- Cr2Nb4O13 (Cm): r²SCAN+U total magnetic moment per atom 0.00 Bohr magnetons per atom